the reaction CH3C(O)CHCCH* → CH3CCHCCH* + O* on Mo(321); optB88-vdW//rev-vdW-DF2 (remark: the same calculation in rev-vdW-DF2 missed its lab check); activation barrier from the adsorbed reactant 0.40 eV
the reaction CuO(acac)* → CuO* + acac* on Cu(111), acac: acetylacetonate; rev-vdW-DF2 (remark: this method missed its lab check; an earlier saddle may be higher); activation barrier from the adsorbed reactant 0.89 eV
the reaction dmpd* → CH3C(CH2)CHC(CH2)CH2* + H* on Ru(10-15), dmpd: 2,4-dimethylpentadienyl; RPBE//rev-vdW-DF2; activation barrier from the adsorbed reactant 0.90 eV
SiCl<sub>2</sub>I<sub>2</sub>_ads → SiClI<sub>2</sub>_ads + Cl_ads on silicon-terminated NbSi<sub>2</sub>(10-12); optB88-vdW//rev-vdW-DF2 (remark: the same calculation in rev-vdW-DF2 missed its lab check; only an estimate, as no saddle converged); activation barrier from the adsorbed reactant 0.24 eV; energy of the transition state relative to the gas-phase reactant -0.51 eV